Computed values

Compound; Space group; lab value; Method; Remark; Result
Cs2CdNiF6 (cesium cadmium nickel fluoride); Fm-3m; -; r²SCAN; not the ground state; "Hill-averaged Poisson ratio 0.293; polycrystalline longitudinal sound velocity 4.625 km/s; transverse elastic wave velocity in the polycrystal 2.502 km/s; θ_D from the mean sound velocity 329.3 K"
RbCaH3 (rubidium calcium hydride); Pm-3m; -; LDA; -; "Hill-averaged Poisson ratio 0.202; polycrystalline longitudinal sound velocity 4.816 km/s; transverse elastic wave velocity in the polycrystal 2.943 km/s; θ_D from the mean sound velocity 375.9 K"
W3Pd intermetallic; Pm-3n; -; r²SCAN; -; "Hill-averaged Poisson ratio 0.351; polycrystalline longitudinal sound velocity 4.949 km/s; transverse elastic wave velocity in the polycrystal 2.369 km/s; θ_D from the mean sound velocity 317.1 K"
Mn5Fe2Ni3 intermetallic; Cmmm; -; r²SCAN; doubtful; "Hill-averaged Poisson ratio 0.249; polycrystalline longitudinal sound velocity 5.839 km/s; transverse elastic wave velocity in the polycrystal 3.376 km/s; θ_D from the mean sound velocity 477.9 K"
Ti3TlC; Pm-3m; -; vdW-DF-cx; -; "Hill-averaged Poisson ratio 0.260; polycrystalline longitudinal sound velocity 5.894 km/s; transverse elastic wave velocity in the polycrystal 3.357 km/s; θ_D from the mean sound velocity 449.1 K"
TaAlCu4 intermetallic; F-43m; -; EAM (force field); -; "Hill-averaged Poisson ratio 0.306; polycrystalline longitudinal sound velocity 4.344 km/s; transverse elastic wave velocity in the polycrystal 2.295 km/s; θ_D from the mean sound velocity 320.3 K"
ZrNbMoIr intermetallic; F-43m; -; PBEsol; -; Hill-averaged Poisson ratio 0.309
rock-salt TiC; Fm-3m; Poisson's ratio = 0.199 (cubic, polycrystal, 293 K), longitudinal speed of sound = 10.09 km/s (ceramic, 96% dense, pulse-echo ultrasonic), transverse speed of sound = 6.1 km/s (ceramic, 96% dense, pulse-echo ultrasonic), Debye temperature = 923 K; PBEsol; -; "Hill-averaged Poisson ratio 0.212; polycrystalline longitudinal sound velocity 10.18 km/s; transverse elastic wave velocity in the polycrystal 6.157 km/s; θ_D from the mean sound velocity 943.6 K"
Pd7Te; Fm-3m; -; HSE06; -; Hill-averaged Poisson ratio 0.433
Sr3Au2Sn3Pb intermetallic; Cm; -; MACE-MPA-0 (machine-learned potential); -; "Hill-averaged Poisson ratio 0.326; polycrystalline longitudinal sound velocity 2.680 km/s; transverse elastic wave velocity in the polycrystal 1.361 km/s; θ_D from the mean sound velocity 145.6 K"
CsRbNbVN4; F-43m; -; PET-OMAD-S (machine-learned potential); -; "Hill-averaged Poisson ratio 0.368; polycrystalline longitudinal sound velocity 5.703 km/s; transverse elastic wave velocity in the polycrystal 2.609 km/s; θ_D from the mean sound velocity 325.0 K"
Fr2TlRhF6 (francium thallium rhodium fluoride); Fm-3m; -; PBEsol; -; "Hill-averaged Poisson ratio 0.336; polycrystalline longitudinal sound velocity 2.853 km/s; transverse elastic wave velocity in the polycrystal 1.420 km/s; θ_D from the mean sound velocity 175.6 K"
Zn2VO4 (zinc vanadium oxide); Fd-3m; -; MACE-MPA-0 (machine-learned potential); -; "Hill-averaged Poisson ratio 0.366; polycrystalline longitudinal sound velocity 6.376 km/s; transverse elastic wave velocity in the polycrystal 2.931 km/s; θ_D from the mean sound velocity 441.4 K"